formula & symmetry & theory & volume [Å3/atom] \\
\hline
PrRu2P2 & I4/mmm & PBEsol & 16 \\